Cu4KSb2 (R-3m), r²SCAN geometry / LAK + Boltzmann transport with a constant relaxation time (remark: the same calculation in r2SCAN missed its lab check on Hall coefficients for a constant mean free path; the mean Hall coefficient's sign depends on the scattering that is assumed; so anisotropic that a polycrystal's value can lie far from the mean; numerically unsure, as it hardly conducts in one direction) / ordinary weak-field Hall coefficient at 295 K (negative if electron-like) (field along a): -3.98 ×10⁻¹⁰ m³/C / ordinary weak-field Hall coefficient at 295 K (negative if electron-like) (field along c): 4.62 ×10⁻¹⁰ m³/C / ordinary weak-field Hall coefficient at 295 K (negative if electron-like) (averaged over directions): -1.11 ×10⁻¹⁰ m³/C